First-principles data

r²SCAN run on NaBaAg (space group P-6m2) finished: share of sunlight that a flat surface absorbs = 35 %, plasmonic quality −ε1/ε2 at 633 nm = 1.62, reflectance at 633 nm = 73 %, share of daylight that a film 10 nm thick passes = 63 %